Within rev-vdW-DF2, the band of the bend of SiH bonded to three Si (4 modes per cell) at the reacting site after the step SiH3CH3(g) → SiH2CH3* + H* (at two bonded surface atoms (bare Si and bare Si)) on otherwise H-covered Si(110) (1.3 nm² cell) (remark: not checked against measurements; the product may have lower forms) is found to have an infrared intensity (per cell, field normal to the surface) of 1.9 km/mol. Within DFT (PBEsol), the band of the bend of OH bonded to two Hf (the 4th highest in wavenumber of 4 such; one mode per cell) at the reacting site after the step O-H* + SiMe3(NMe2) → O-SiMe3* + HNMe2 on hydroxylated monoclinic HfO2(-111) with terminal and bridging OH densities of 2.3 and 2.3 nm⁻² respectively (1.3 nm² per periodic cell) (remark: not checked against measurements; the product may have lower forms; rough, from few k-points) is found to have an infrared intensity (per cell, summed over both in-plane directions) of 120 km/mol. Within DFT (PBEsol), the band of the antisymmetric N-H stretch of hydrogen-bonded NH2 bonded to Si (one mode per cell) at the reacting site after the step N-H* + HfCp(NMe2)3 → N-Hf(C5H5)(NMe2)2* + HNMe2 on β-Si3N4(0001) with surface densities of 6.0 nm⁻² for NH2 and 6.0 nm⁻² for NH (1.5 nm² per periodic cell) (remark: not checked against measurements; the product may have lower forms) is found to have an infrared intensity (per cell, field normal to the surface) of 36 km/mol. The band of the bend of OH bonded to Si (the 3rd highest in wavenumber of 3 such; 3 modes per cell) at the reacting site after the step O-H* + Hf(OMe)4 → O-Hf(OMe)3* + MeOH on OH-terminated α-cristobalite SiO2(101) with 4.9 single Si-OH groups per nm² (1.6 nm² per periodic cell) was studied in DFT (PBEsol) (remark: not checked against measurements; the product may have lower forms; rough, from few k-points), where its infrared intensity (per cell, summed over both in-plane directions) equals 250 km/mol.